Computed values

With MACE-MPA-0 (machine-learned potential), we obtain for Ti4CoCu3 (P4mm) a shear modulus (Hill average) of 57.75 GPa, a Young's modulus (Hill average) of 153.6 GPa, an elastic constant C11 of 259.7 GPa, an elastic constant C12 of 71.42 GPa, an elastic constant C13 of 123.3 GPa and an elastic constant C33 of 196.2 GPa.

Calculations on SrGa2Al4 (Cmmm) with PET-OMAD-S (machine-learned potential) yield a lowest optical phonon at the zone centre (negative if imaginary) of 74.93 cm⁻¹.

With r2SCAN, we obtain for Li2InGaSe4 (I-4) (P = 1.5 GPa) a lattice constant a of 5.842 Å, a lattice constant c of 11.21 Å, a density of 4.466 g/cm³, a mean distance to the nearest neighbour of 2.449 Å, a shortest distance from In to its first shell of neighbours of 2.581 Å and a longest distance from In to its first shell of neighbours of 2.581 Å.

Calculations on Pt10PbGe (P-1) with HSE06 yield a density of states within about 0.4 eV of the Fermi level of 0.564 states/eV per atom.

With PET-OMAD-S+D3(BJ) (machine-learned potential), we obtain for SrCuYSe3 (P21/m) a formation energy of -1.57 eV/atom.

With AM05, we obtain for Al2Se5 (I4/m) (-1% [100] uniaxial strain) an energy relative to the unstrained cell of 0.414 meV/atom and a uniaxial stress, positive in tension of -0.458 GPa.

Calculations on NaTlTe2 (P-4m2) (in the NaInTe2 lattice) with HSE12s yield a computed smallest direct gap of 0.775 eV.

Calculations on LiNbO2 (P63/mmc) (-1% biaxial strain in the (10-10) plane) with r2SCAN yield a static dielectric constant of 14.2.

Calculations on SrNbOsGa (F-43m) with LDA yield a lowest optical phonon at the zone centre (negative if imaginary) of 126.2 cm⁻¹.

Calculations on Sc2HfZn (P4/mmm) with r2SCAN yield a density of 6.627 g/cm³, a mean distance to the nearest neighbour of 2.979 Å, a lattice constant a of 3.212 Å, a lattice constant c of 8.105 Å and a mean distance from the Hf site to its 12 nearest neighbours of 3.195 Å.

With PBEsol, we obtain for K2ScInI4Br2 (P-1) a transverse speed of sound in a polycrystal of 1.197 km/s and an elastic Debye temperature of 117.9 K.

In experiments on Ni3Fe (Pm-3m), the saturation moment per atom is 1.22 μB (single crystal, 300 K, atomically ordered, volume magnetization). With PBEsol, we obtain for L12 Ni3Fe (Pm-3m) a net magnetic moment of 1.18 μB/atom.

With PBEsol, we obtain for Ti2Ge (P63/mmc) a formation energy of -0.64 eV/atom.

Calculations on RbAg3Te2 (P-3m1) with MACE-MPA-0 (machine-learned potential) (remark: doubtful: it relaxed to a cell whose proportions differ from the given one's by over 8%; without LO-TO splitting) yield a highest zone-center phonon frequency of 223 cm-1.

Calculations on WRuIr2 (I4/mmm) with r2SCAN+rVV10 yield a density of states within about 0.2 eV of the Fermi level of 0.621 states/eV per atom and a mean Fermi velocity of 4.836 10⁵ m/s.

Calculations on Lu3AuO6 (P-1) (in the Lu3CuO6 lattice) with rev-vdW-DF2 yield a computed band gap of 2.13 eV.